When rhombohedral Au6TeSe6 [R-3m, #166] is calculated with SevenNet-l3i5 (machine-learned potential) (remark: doubtful: the cell is unstable against strain in DFT), the VRH shear modulus G is 12.93 GPa, the VRH Young's modulus is 36.24 GPa, the c11 is 82.25 GPa, the c12 is 56.02 GPa, the c13 is 53.21 GPa and the c33 is 66.46 GPa. When monoclinic SrCa5Se6 [C2/m, #12] is calculated with PET-OMat-S (machine-learned potential), the VRH shear modulus G is 31.05 GPa, the VRH Young's modulus is 76.50 GPa, the Poisson's ratio from the Hill-averaged bulk and shear moduli is 0.232, the longitudinal wave velocity of the polycrystalline aggregate is 4.803 km/s, the S-wave velocity of the polycrystalline material is 2.837 km/s and the Debye temperature Θ_D from the average sound velocity is 310.7 K. When monoclinic CaBiTe3 [C2/m, #12] is calculated with PET-OMAD-S (machine-learned potential) (remark: doubtful: it relaxed to a cell whose proportions differ from the given one's by over 8%), the VRH shear modulus G is 5.06 GPa, the VRH Young's modulus is 14.21 GPa, the Poisson's ratio from the Hill-averaged bulk and shear moduli is 0.405, the longitudinal wave velocity of the polycrystalline aggregate is 2.432 km/s, the S-wave velocity of the polycrystalline material is 0.973 km/s and the Debye temperature Θ_D from the average sound velocity is 96.53 K. We ran PET-OMat-S (machine-learned potential) on trigonal InAl3Sb3As [P3m1, #156] and found that its VRH shear modulus G is 24.95 GPa, its VRH Young's modulus is 63.74 GPa, its c11 is 80.62 GPa, its c12 is 33.14 GPa, its c13 is 26.04 GPa and its c33 is 98.37 GPa. We ran DFT-PBEsol on tetragonal CaAg2S2 [I41/amd, #141] and found that its VRH shear modulus G is 19.86 GPa, its VRH Young's modulus is 52.75 GPa, its c11 is 74.80 GPa, its c12 is 22.06 GPa and its c13 is 40.44 GPa. We ran DFT-PBEsol on Cu2CdGeSe3S [P1] and found that its VRH shear modulus G is 25.20 GPa, its VRH Young's modulus is 67.33 GPa, its highest Gamma-point phonon wavenumber of the calculated cell is 321.4 cm-1, its mixing enthalpy with respect to I-4 Cu2CdGeSe4 and I-4 Cu2CdGeS4 is 2.469 meV atom⁻¹, its Poisson's ratio from the Hill-averaged bulk and shear moduli is 0.336 and its longitudinal wave velocity of the polycrystalline aggregate is 4.295 km/s. When tetragonal ZnAlBSe4 [I-4, #82] is calculated with SevenNet-0 (machine-learned potential), the VRH shear modulus G is 20.99 GPa, the VRH Young's modulus is 54.48 GPa, the c11 is 60.27 GPa, the c12 is 27.52 GPa, the c13 is 40.65 GPa and the c33 is 76.67 GPa. We ran PET-MAD-S 1.6 (machine-learned potential) on triclinic Na2InYIBr5 [P1, #1] and found that its VRH shear modulus G is 5.20 GPa, its VRH Young's modulus is 14.02 GPa, its Poisson's ratio from the Hill-averaged bulk and shear moduli is 0.349, its longitudinal wave velocity of the polycrystalline aggregate is 2.453 km/s, its S-wave velocity of the polycrystalline material is 1.181 km/s and its Debye temperature Θ_D from the average sound velocity is 121.3 K.